DFT results

- LiBC in P63/mmc: MS2 energy of formation -0.43 eV/atom
- TaVGe2 in R-3m: DFT-LDA (remark: not the ground state; doubtful: it includes the strain energy of another functional's geometry) energy of formation 0.08 eV/atom